First-principles data

At the r2SCAN meta-GGA level, an In atom (bonded to 6 O; 2.41 Å from the defect) at an O vacancy (charge +2; the missing O was bonded to 3 In and 1 Zn; nearest metals In at 2.1 Å, In at 2.4 Å, In at 2.7 Å, Zn at 2.8 Å and Zn at 3.4 Å) in non-crystalline In–Ga–Zn oxide with [In]:[Ga]:[Zn] = 2:1:3 (remark: such values missed their lab check, which had only other elements; a learned potential made the glass; includes a lasting rearrangement of the glass) shows a quadrupole coupling C_Q of ¹¹⁵In of -166 MHz and a field-gradient asymmetry η of 0.61.
According to r2SCAN meta-GGA, an In atom (bonded to 6 O; 3.97 Å from the defect) at an O vacancy (charge 0; the missing O was bonded to 2 In, 1 Ga and 1 Zn; nearest metals Zn at 1.5 Å, Ga at 1.7 Å, In at 2.2 Å, In at 2.7 Å and In at 3.2 Å) in non-crystalline In–Ga–Zn oxide with [In]:[Ga]:[Zn] = 3:2:1 (remark: such values missed their lab check, which had only other elements; a learned potential made the glass) has a quadrupole coupling C_Q of ¹¹⁵In of -164 MHz and a field-gradient asymmetry η of 0.32.
According to LAK on r2SCAN geometries, an In atom (bonded to 5 O; to 6 O without the defect; 3.73 Å from the defect) at an O vacancy (charge +2; the missing O was bonded to 2 In and 1 Ga; nearest metals Ga at 2.0 Å, In at 2.3 Å, In at 2.6 Å, Ga at 2.9 Å and Ga at 3.7 Å) in amorphous In-Ga oxide (In:Ga = 2:1) (remark: such values missed their lab check, which had only other elements; a learned potential made the glass) has a quadrupole coupling C_Q of ¹¹⁵In of 284 MHz.
According to LAK on r2SCAN geometries, an In atom (bonded to 6 O; 2.87 Å from the defect) at interstitial H (charge +1; as a hydroxyl; nearest metals Zn at 2.4 Å, Zn at 2.4 Å, In at 2.6 Å, Ga at 2.7 Å and In at 2.9 Å) in amorphous In-Ga-Zn oxide (In:Ga:Zn = 5:1:6) (remark: such values missed their lab check, which had only other elements; a learned potential made the glass) has a quadrupole coupling C_Q of ¹¹⁵In of -98 MHz.
At the LAK on r2SCAN geometries level, an In atom (bonded to 5 O; 3.98 Å from the defect) at an O vacancy with one H 3.9 Å away (charge -1; as H on metal; the missing O was bonded to 2 In and 1 Zn; the metals nearest to the vacant site are Ga at 1.1 Å, Zn at 1.8 Å, Zn at 2.0 Å, In at 3.3 Å and Zn at 3.4 Å) in non-crystalline In–Ga–Zn oxide with [In]:[Ga]:[Zn] = 3:1:1 (remark: such values missed their lab check, which had only other elements; a learned potential made the glass; it may ionize in a larger cell; metals trap two of the electrons, and in HSE06 such forms are almost never as stable as charge +1; the sign means little, as η is near 1) shows a quadrupole coupling C_Q of ¹¹⁵In of -215 MHz.
At the r2SCAN meta-GGA level, an In atom (bonded to 5 O at 2.06 to 2.28 Å) in non-crystalline In–Ga–Zn oxide with [In]:[Ga]:[Zn] = 10:1:1 (sample 6, generated by quenching, no defect introduced) (remark: such values missed their lab check, which had only other elements; a learned potential made the glass) shows a quadrupole coupling C_Q of ¹¹⁵In of 177 MHz and a field-gradient asymmetry η of 0.41.
According to r2SCAN meta-GGA, an In atom (bonded to 6 O at 2.10 to 2.28 Å) in amorphous In-Ga-Zn oxide (In:Ga:Zn = 4:1:1) (defect-free, quenched sample 7) (remark: such values missed their lab check, which had only other elements; a learned potential made the glass) has a quadrupole coupling C_Q of ¹¹⁵In of -247 MHz and a field-gradient asymmetry η of 0.67.
According to r2SCAN meta-GGA, an In atom (bonded to 6 O at 2.12 to 2.28 Å) in amorphous In-Ga oxide (In:Ga = 3:1) (defect-free, quenched sample 5) (remark: such values missed their lab check, which had only other elements; a learned potential made the glass) has a quadrupole coupling C_Q of ¹¹⁵In of 113 MHz and a field-gradient asymmetry η of 0.22.
At the r2SCAN meta-GGA level, an In atom (bonded to 5 O; to 4 O without the defect; 2.88 Å from the defect) at interstitial H (charge +1; as a hydroxyl; nearest metals Zn at 2.4 Å, Zn at 2.4 Å, Zn at 2.5 Å, In at 2.7 Å and Zn at 2.7 Å) in amorphous oxide of In and Zn in the atomic ratio 1:5 (remark: such values missed their lab check, which had only other elements; a learned potential made the glass) shows a quadrupole coupling C_Q of ¹¹⁵In of -281 MHz and a field-gradient asymmetry η of 0.81.
At the HSE06 on r2SCAN geometries level, an In atom (bonded to 6 O at 2.12 to 2.28 Å) in amorphous oxide of In and Zn in the atomic ratio 2:1 (sample 7, generated by quenching, no defect introduced) (remark: such values missed their lab check, which had only other elements; a learned potential made the glass) shows a quadrupole coupling C_Q of ¹¹⁵In of -177 MHz.
At the HSE06 on r2SCAN geometries level, an In atom (neighbours O at 2.07, 2.09, 2.14, 2.15 and 2.24 Å; nearest metal Zn at 2.92 Å; 2.34 Å from the defect) at an O vacancy (charge +2; the missing O was bonded to 2 In and 1 Zn; nearest metals Zn at 2.3 Å, In at 2.3 Å, In at 2.5 Å, Zn at 3.0 Å and Zn at 3.1 Å) in amorphous oxide of In and Zn in the atomic ratio 5:1 (remark: such values missed their lab check, which had only other elements; a learned potential made the glass) shows a quadrupole coupling C_Q of ¹¹⁵In of 231 MHz and a field-gradient asymmetry η of 0.86.
At the HSE06 on r2SCAN geometries level, an In atom (bonded to 6 O at 2.10 to 2.34 Å) in amorphous In-Ga oxide (In:Ga = 1:1) (defect-free, quenched sample 7) (remark: such values missed their lab check, which had only other elements; a learned potential made the glass; the sign means little, as η is near 1) shows a quadrupole coupling C_Q of ¹¹⁵In of -159 MHz.
According to r2SCAN meta-GGA, an In atom (bonded to 5 O and 1 H; to 6 O without the defect; 2.22 Å from the defect) at an O vacancy holding two H (charge 0; as two H on metals; the missing O was bonded to 3 In and 1 Zn; nearest metals In at 2.0 Å, Zn at 2.1 Å, In at 2.2 Å, In at 2.3 Å and Zn at 3.6 Å) in non-crystalline In–Ga–Zn oxide with [In]:[Ga]:[Zn] = 2:1:2 (remark: such values missed their lab check, which had only other elements; a learned potential made the glass) has a quadrupole coupling C_Q of ¹¹⁵In of 187 MHz and a field-gradient asymmetry η of 0.37.
At the HSE06 on r2SCAN geometries level, an In atom (bonded to 6 O at 2.07 to 2.62 Å) in amorphous oxide of In and Zn in the atomic ratio 1:1 (sample 7, generated by quenching, no defect introduced) (remark: such values missed their lab check, which had only other elements; a learned potential made the glass) shows a quadrupole coupling C_Q of ¹¹⁵In of 293 MHz.
According to LAK on r2SCAN geometries, an In atom (bonded to 5 O; to 6 O without the defect; 3.79 Å from the defect) at an O vacancy (charge +2; the missing O was bonded to 2 Ga and 2 Zn; nearest metals Ga at 2.0 Å, Zn at 2.4 Å, Ga at 2.8 Å, Zn at 2.9 Å and Zn at 3.3 Å) in non-crystalline In–Ga–Zn oxide with [In]:[Ga]:[Zn] = 1:4:1 (remark: such values missed their lab check, which had only other elements; a learned potential made the glass; the sign means little, as η is near 1) has a quadrupole coupling C_Q of ¹¹⁵In of 174 MHz.
According to HSE06 on r2SCAN geometries, an In atom (bonded to 5 O at 2.07 to 2.38 Å) in amorphous In2O3 (defect-free, quenched sample 5) (remark: such values missed their lab check, which had only other elements; a learned potential made the glass) has a quadrupole coupling C_Q of ¹¹⁵In of 301 MHz.
At the HSE06 on r2SCAN geometries level, an In atom (bonded to 5 O; 3.57 Å from the defect) at an O vacancy holding one H (charge +1; as H on metal; the missing O was bonded to 4 In; nearest metals In at 2.0 Å, In at 2.0 Å, In at 2.3 Å, In at 3.6 Å and In at 3.6 Å) in non-crystalline In–Ga–Zn oxide with [In]:[Ga]:[Zn] = 5:1:3 (remark: such values missed their lab check, which had only other elements; a learned potential made the glass) shows a quadrupole coupling C_Q of ¹¹⁵In of -356 MHz.
According to r2SCAN meta-GGA, an In atom (bonded to 6 O; to 5 O without the defect; 3.89 Å from the defect) at an O vacancy with one H 2.2 Å away (charge -1; as H on metal; the missing O was bonded to 1 In, 1 Ga and 2 Zn; the metals nearest to the vacant site are Ga at 1.7 Å, Zn at 1.8 Å, Zn at 2.3 Å, In at 2.4 Å and Zn at 2.9 Å) in a-InGaZnO4 model prepared by cooling at 3 K/ps (remark: such values missed their lab check, which had only other elements; a learned potential made the glass; metals trap two of the electrons, and in HSE06 such forms are almost never as stable as charge +1) has a quadrupole coupling C_Q of ¹¹⁵In of 320 MHz and a field-gradient asymmetry η of 0.39.
At the r2SCAN meta-GGA level, an In atom (bonded to 5 O; 3.52 Å from the defect) at an O vacancy with one H 4.1 Å away (charge +1; as H on metal; the missing O was bonded to 3 Ga; the metals nearest to the vacant site are Ga at 2.2 Å, Ga at 2.6 Å, Ga at 2.9 Å, Ga at 3.1 Å and Ga at 3.1 Å) in amorphous oxide of In and Ga in the atomic ratio 1:5 (remark: such values missed their lab check, which had only other elements; a learned potential made the glass) shows a quadrupole coupling C_Q of ¹¹⁵In of 88 MHz and a field-gradient asymmetry η of 0.85.
At the HSE06 on r2SCAN geometries level, an In atom (bonded to 5 O and 1 H; to 6 O without the defect; 2.17 Å from the defect) at interstitial H (charge -1; as H on metal; nearest metals Zn at 1.7 Å, Ga at 2.0 Å, In at 2.2 Å, In at 2.3 Å and Zn at 2.9 Å) in non-crystalline In–Ga–Zn oxide with [In]:[Ga]:[Zn] = 2:3:1 (remark: such values missed their lab check, which had only other elements; a learned potential made the glass; usually not the lowest form at this charge) shows a quadrupole coupling C_Q of ¹¹⁵In of -291 MHz.
According to HSE06 on r2SCAN geometries, an In atom (bonded to 6 O at 2.15 to 2.30 Å) in amorphous oxide of In and Zn in the atomic ratio 1:2 (sample 3, generated by quenching, no defect introduced) (remark: such values missed their lab check, which had only other elements; a learned potential made the glass) has a quadrupole coupling C_Q of ¹¹⁵In of 117 MHz.
At the r2SCAN meta-GGA level, an In atom (bonded to 5 O; 2.61 Å from the defect) at interstitial H (charge -1; as a hydroxyl; nearest metals Ga at 2.5 Å, Ga at 2.6 Å, In at 2.6 Å, Ga at 2.8 Å and In at 2.8 Å) in amorphous In-Ga oxide (In:Ga = 1:2) (remark: such values missed their lab check, which had only other elements; a learned potential made the glass; metals trap two of the electrons, and in HSE06 such forms are almost never as stable as charge +1; includes a lasting rearrangement of the glass) shows a quadrupole coupling C_Q of ¹¹⁵In of 183 MHz and a field-gradient asymmetry η of 0.58.
According to HSE06 on r2SCAN geometries, an In atom (bonded to 5 O; 3.40 Å from the defect) at interstitial H (charge -1; as a hydroxyl; nearest metals Ga at 2.3 Å, Zn at 2.6 Å, In at 2.7 Å, Ga at 2.8 Å and In at 2.8 Å) in amorphous In-Ga-Zn oxide (In:Ga:Zn = 3:1:2) (remark: such values missed their lab check, which had only other elements; a learned potential made the glass; it may ionize in a larger cell; metals trap two of the electrons, and in HSE06 such forms are almost never as stable as charge +1) has a quadrupole coupling C_Q of ¹¹⁵In of 246 MHz.